Calculated properties

With HSE06 hybrid DFT, we obtain for TlYbF₃ (Pm3̄m, No. 221) an absorption edge at α = 10 μm⁻¹ of 5.814 eV, a reflectance at 589 nm of 6.162 %, a n at 589 nm of 1.660, an Im(ñ) at 589 nm of 0.000, a n at 193 nm of 2.160 and an Im(ñ) at 193 nm of 0.345.